We ran CCSD(T) with measured sublimation enthalpies on the reaction Ir(C2H4)2Cp(g) + 25/2 O3(g) → Ir(s) + 2 C2H4(g) + 5 CO2(g) + 25/2 O2(g) + 5/2 H2O(g) and found that its enthalpy of reaction at 298 K is -46.49 eV.
When an N atom (bonded to H and 2 C, and to Mg of the surface) of intact adsorbed HNMe2 on bare MgO (100) substrate (0.71 nm⁻² coverage) is calculated with PBEsol ΔSCF on r2SCAN+rVV10 geometries (remark: not checked against measurements), the core-level N 1s binding-energy shift (relative to N bonded to H and 2 C in gaseous HNMe2) is -0.18 eV.
We ran ωB97M-V//ωB97X-D3(BJ) on the dissociation of gaseous NbH into Nb and H atoms (remark: not checked against measurements) and found that its BDE at 0 K is 2.67 eV.
When a free-standing 0.72 nm thick (110) film of Al3Sc (Pm-3m) (5 atomic layers, both faces Al-terminated, with 4.2 H atoms/nm² adsorbed in an ordered layer on the top face) is calculated with r²SCAN (remark: not checked against measurements), the adsorption energy per H atom relative to ½ H₂ (negative = bound, no ZPE) is -0.32 eV.
We ran ωB97M-V//ωB97X-D3(BJ) on the gas-phase dissociation Mo(CO)(N2)⁺ → Mo(CO)⁺ + N2 (remark: not checked against measurements) and found that its fragmentation energy at 0 K is 0.75 eV.
When substitutional vanadium in diamond (carbon) (charge state +1, V relaxed off-center) is calculated with r²SCAN, the length of each of the 3 shortest V–C contacts, counting neighbors of V and of its unrelaxed position is 1.76 Å, the V–C stretching force constant for the 3 nearest C atoms among the neighbors of V and of its initial site is 32.4 eV/Å², the V–C distance (4th nearest C among the neighbors of V and of its original site) is 2.07 Å and the V–C bond-stretching force constant (4th closest C atom among the neighbours of V and of its original site) is 8.9 eV/Å².
When IrSi (Pnma) (stoichiometric crystal) is calculated with RPBE + transition-state theory with r2SCAN vibrations (remark: the same calculation in r2SCAN missed its lab check on diffusion in compounds; the perfect crystal would probably distort at 0 K; a lower path may exist; the crystal distorts easily, so it may depend on the cell; may not be converged with the cell's size), the activation energy for net-transport (non-tracer) diffusion of whole formula units along the a axis at 300 °C is 3.80 eV, the lg(D∥a/(cm²/s)) for net, non-tracer transport of complete formula units, T = 100 °C is -53.6, the lg(D∥a/(cm²/s)) for net, non-tracer transport of complete formula units, T = 300 °C is -35.7 and the lg(D∥a/(cm²/s)) for net, non-tracer transport of complete formula units, T = 400 °C is -30.8.
When the (012) twin boundary in monoclinic HfO₂ is calculated with r²SCAN (remark: a lower structure may exist; may depend on the cell's size; the boundary is a wide layer), the maximum interstitial hole radius (hole center to nearest nucleus) is 2.36 Å.
When the H–F complex (Hᵢ–F_O) in α-quartz silicon(IV) oxide (P3₂21, No. 154) (charge -1, spin 1/2, about C1 symmetry, nucleus: O with 2 Si at 1.59 to 1.71 Å, 3.02 Å from the atom with the most spin) is calculated with HSE (remark: this charge is never the stable one), the l = 1 component of the spin population in the atom's PAW sphere is 0.012 electrons.
When bis(ethylcyclopentadienyl)ruthenium adsorbed on a full inhibitor layer of HCOOH (bound by HCOOH + NH2* → CHO2* + NH3; 4.3 per nm²) on amorphous Si₃N₄ with 4.3 NH₂ and 4.3 NH per 100 Å² of surface (in-plane cell area 1.16 nm²) is calculated with transition-state theory on rev-vdW-DF2//r2SCAN+rVV10 (remark: not checked against measurements; one patch of a glass that a learned potential made; the slab has a lower form; with estimated vibrations), the molecular desorption activation energy from the local Arrhenius slope at 250 °C is 0.87 eV, the base-10 logarithm of the rate constant for desorption of the intact molecule in s⁻¹ at 150 °C is 7.9, the base-10 logarithm of the rate constant for desorption of the intact molecule in s⁻¹ at 250 °C is 9.9 and the base-10 logarithm of the rate constant for desorption of the intact molecule in s⁻¹ at 350 °C is 11.2.
When the etch step (*Ge)GeBr3 → *GeBr + GeBr2(g) (GeBr2 leaving; once the site has reacted with 2 Br2) on Br-terminated Ge(100)-(2×1) (one Br per dimer atom) (A_cell = 1.28 nm²) is calculated with transition-state theory on RPBE//r2SCAN+rVV10 (remark: r2SCAN+rVV10 missed its lab check on barriers; includes the strain of a crowded layer), the log10 of the barrier-crossing rate constant in s⁻¹ at 25 °C is 9.9, the log10 of the barrier-crossing rate constant in s⁻¹ at 250 °C is 11.1 and the log10 of the barrier-crossing rate constant in s⁻¹ at 600 °C is 11.8.
When gaseous SiEtF3 (name: ethyltrifluorosilane) is calculated with binary-encounter-Bethe (BEB) theory on Hartree-Fock orbitals with an ωB97M-V threshold (remark: not checked against measurements), the total electron-impact ionization cross section at the peak is 9.79 Å² and the energy of the electron-impact ionisation cross-section maximum is 96 eV.
We ran HSE on the H–vacancy complex (Hᵢ–V_B) in cubic boron monoarsenide (most stable geometry for each charge state) (remark: not checked against measurements) and found that its P_min (q = 0), lowest principal value of the elastic dipole tensor Pij (P > 0 for expansion) is 0.4 eV, its second-largest principal component of the elastic dipole tensor for charge state 0 (positive if the defect expands the lattice) is 0.4 eV and its maximum eigenvalue of the elastic dipole tensor Pij for q = 0 (positive = expansive) is 8.5 eV.
When the aqueous cleavage of the Sb-O bond of Sb(OH)2-OSb(OH)2 (a cluster model of the native oxide of a III-V compound of Sb) by HF2⁻ (3 additional explicit water molecules, 1 M etchant, associative mechanism) is calculated with ωB97M-V/SMD//B3LYP-D4 (remark: this method missed its lab check), the relative Gibbs energy of the pre-reactive complex (25 °C, separated reactants as zero) is 13.8 kJ mol⁻¹, the free energy of TS1 (Sb–F formation with H transfer) relative to the isolated reactants at 25 °C is 31.1 kJ mol⁻¹, the Gibbs free energy of the first intermediate (adduct) relative to the separated reactants at 25 °C is 22.2 kJ mol⁻¹, the ΔG(TS2, 2 H transfers) vs. separated reactants at 25 °C is 34.5 kJ mol⁻¹, the Gibbs free energy of the second intermediate (adduct) relative to the separated reactants at 25 °C is 18.0 kJ mol⁻¹ and the G(product complex) − G(separated reactants) at 25 °C is -6.7 kJ mol⁻¹.
When the gas-phase DEA reaction AlI₃ + e⁻ → AlI₂⁻ + I is calculated with B2GP-PLYP-D3(BJ)//ωB97X-D3(BJ) (remark: not checked against measurements), the thermochemical onset at 0 K is 0.77 eV.
When the aqueous cleavage of the Si-O bond of Si(OH)2-O in the ring Si(OH)2O(Si(OH)2O) (a cluster model of strained SiO2) by OH⁻ (3 additional explicit water molecules, 1 M etchant, associative mechanism) is calculated with ωB97M-V/C-PCM//B3LYP-D4 (remark: this method missed its lab check), the Gibbs energy of activation at 25 °C taken as the largest increase from the reactants or any preceding minimum is 40.7 kJ mol⁻¹ and the log10 of the per-bond transition state theory rate in s⁻¹ at 25 °C in 1 M etchant is 5.7.
We ran HSE06 (relaxed in HSE06) on an interstitial O₂ molecule in amorphous In-Ga-Zn oxide (In:Ga:Zn = 1:3:2) (site next to a void, relaxing at q = 0 to triplet O₂ with no O–metal bonds, Fermi level at the CBM, referenced to gas-phase O₂) (remark: a learned potential made the glass; not checked against measurements, and a related check on crystals missed; without dispersion; one site in one model) and found that its formation energy at charge 0 is 0.83 eV, its formation energy at charge -1 is 0.55 eV and its formation energy at charge -2 is 0.06 eV.
We ran GGA-PBEsol on Ag-doped tetragonal (P42/nmc) ZrO₂ with Ag on 6.25% of cation sites and compensating vacancies on 4.69% of O sites (σ = 0, single SQS configuration, Zr₃₀Ag₂O₆₁) (remark: not checked against measurements) and found that its shortest axis of the pseudocubic unit cell is 5.086 Å, its length of the middle pseudocubic axis is 5.094 Å and its longest pseudocubic lattice constant is 5.147 Å.
When the gas-phase dissociative ionization e⁻ + Al(vinyl)Cl2 → AlCl2⁺ + C2H3 + 2 e⁻ is calculated with ωB97M-V//ωB97X-D3(BJ) (remark: not checked against measurements), the thermochemical onset at 0 K is 11.74 eV.
We ran ωB97M-V/SMD//B3LYP-D4 with no outer waters on aqueous [Cu(C3H2O4)2(H2O)]³⁻ (T-shaped, singlet, ligand bound by 2 carboxyl O; ligand, in any protonation state: malonate) and found that its net atomic charge of copper from intrinsic atomic orbitals is 0.71 e, its mean intrinsic atomic orbital charge per malonate ligand is -1.79 e, its IAO charge on the water ligand is -0.12 e and its most positive IAO partial charge among the hydrogen atoms is 0.376 e.
When the thermal ALD cycle MoO₂Cl₂ → purge → SiHCl₃ → purge → H₂ → purge for MoSi₂ on Si-terminated MoSi₂(112) of the tetragonal phase (doses: 10 Pa for 2 s then 100 Pa for 10 s then 100 Pa for 10 s, with 5 s purges) is calculated with a mean-field microkinetic model on r2SCAN+rVV10//rev-vdW-DF2 (worse than guessing on published processes) (remark: this model missed its lab check; some by-products' volatility is assumed; saturation is unsure, as dense layers rebuild the surface; no growth of MoSi2, with solid SiO2 favoured; that may be false, as this functional puts deposition too far uphill; not yet steady), the net Mo loading per cycle at T = 100 °C is 0.014 atoms/nm², the net Si loading per cycle at T = 100 °C is 0.00 atoms/nm², the net Mo loading per cycle at T = 400 °C is 0.00 atoms/nm² and the net Si loading per cycle at T = 400 °C is -0.034 atoms/nm².
We ran r²SCAN on a Zn atom (neighbours O at 1.92, 1.93 and 1.97 Å; nearest metal Zn at 2.61 Å; 1.98 Å from the defect) at an O vacancy (charge +1; the missing O was bonded to 1 In, 1 Ga and 2 Zn; nearest metals Zn at 1.7 Å, Zn at 2.0 Å, In at 2.3 Å, Ga at 2.9 Å and Ga at 3.7 Å) in amorphous InGaZnO_x (In/Ga/Zn molar ratio 1/1/2) (remark: a learned potential made the glass; this form is never the stable one in HSE06) and found that its s-channel spin population in the atom's projector augmented-wave sphere is 0.029 electrons, its p contribution to the atom's net spin in its projector augmented-wave (PAW) sphere is 0.041 electrons and its spin-up minus spin-down d occupation in the atom's PAW sphere is 0.015 electrons.
When the etch step (*Si)2SiF2 + HF(g) + HF(g) → (*Si)SiF3 + *SiH + HF(g) (HF breaking the Si-Si back bond, with a second HF as the proton's relay; once the site has reacted with 1 HF) on Si(100)-(2×1):H with one H on each dimer atom (1.18 nm² slab cell) is calculated with r2SCAN+rVV10 (remark: other bonds change too), the zero-point vibrational energy correction to the barrier from the adsorbed state is -0.17 eV, the ΔZPE‡ (separated reactants → TS) is -0.03 eV and the ΔE_ZPE for the reaction, from isolated reactants to isolated products is 0.03 eV.
When the gas-phase reaction Co(iPrCp)2 → Co(iPrCp) + iPrCp is calculated with a collision-limit estimate on ωB97M-V//PBE0-D3(BJ) (remark: not checked against measurements; a ground state's spin is unsure), the log10 of an upper bound on the high-pressure rate constant in s⁻¹ at 200 °C is -17.4, the log10 of an upper bound on the high-pressure rate constant in s⁻¹ at 300 °C is -10.6 and the log10 of an upper bound on the high-pressure rate constant in s⁻¹ at 400 °C is -5.8.